First-principles data

Gd3ScO6 in Ia-3 | r2SCAN | net spin moment 0.0 μB per atom
Na$_{2}$ZnI$_{4}$ (sodium zinc iodide) in Pnma | r2SCAN+rVV10 | net spin moment 0.0 μB per atom
Ge7PF32 in I-43m | optB86b-vdW | net spin moment 0.0 μB per atom
CaCoOS in P6$_{3}$mc | r2SCAN+rVV10 | net spin moment 0.0 μB per atom
Li2BeSiO4 in I-4 | r2SCAN | net spin moment 0.0 μB per atom
Co$_{2}$Ni$_{3}$ intermetallic in I4/mmm | r2SCAN | net spin moment 1.2 μB per atom
Ni15FeSi8O32 in C2/m | HSE06 (remark: the magnetic order is undecided) | net spin moment 0.0 μB per atom
tetrasodium orthosilicate in P$\bar{1}$ | r2SCAN+rVV10 | net spin moment 0.0 μB per atom
SrEu$_{2}$Zn intermetallic in Cmcm | r2SCAN+rVV10 | net spin moment 4.0 μB per atom
cubic SZO | r2SCAN | net spin moment 0.0 μB per atom
Ca4TeS3 in Pm-3m | r2SCAN | net spin moment 0.0 μB per atom
thortveitite-type Sc2Ge2O7 in C2/m | HSE06 | net spin moment 0.0 μB per atom
bismuth disulfide in C2/m | vdW-DF3-opt2 | net spin moment 0.0 μB per atom
PrFeSi$_{2}$ (praseodymium iron silicide) in Cmcm | r2SCAN (remark: 4f moments left out) | net spin moment 0.0 μB per atom
Sc$_{2}$ZrN$_{2}$ (scandium zirconium nitride) in Immm | r2SCAN | net spin moment 0.0 μB per atom
Cu4ZrTe4 in I-42m | r2SCANh | net spin moment 0.0 μB per atom
Zr$_{2}$Ni$_{3}$ intermetallic in Fdd2 | r2SCAN | net spin moment 0.0 μB per atom
LaLuTa$_{2}$(PO$_{4}$)$_{4}$(SO$_{4}$)$_{2}$ in P1 | HSE06 | net spin moment 0.0 μB per atom
Mg$_{3}$BiSb (magnesium bismuth antimonide) in P3m1 | HSE06 | net spin moment 0.0 μB per atom
Hf$_{2}$BBi in P6$_{3}$/mmc | PBEsol | net spin moment 0.0 μB per atom
Hg$_{6}$Si$_{2}$O$_{7}$ in C2/m | r2SCAN+rVV10 | net spin moment 0.0 μB per atom
AlSi$_{2}$P in I$\bar{4}$2d | HSE06 | net spin moment 0.0 μB per atom
LuMoO$_{4}$ (lutetium molybdenum oxide) in C2/c | r2SCAN+U | net spin moment 0.0 μB per atom
Zn2TeSe in I-42d | r2SCAN | net spin moment 0.0 μB per atom